crystal, case, method, remark, density of states within about 0.2 eV of the Fermi level [states/eV per atom]
Sn, "(110) film, about 8 Å thick, with Ge for the outermost Sn", r²SCAN, doubtful, 0.449